Calculated properties

1. bare (-111) surface of monoclinic HfO$_{2}$, reaction MeOH → OMe* + H* (dissociative adsorption), lateral cell size 1.31 nm²: r²SCAN+rVV10 length of the new H-O bond in the product 0.98 Å, length of the new O-Hf bond in the product 2.01 Å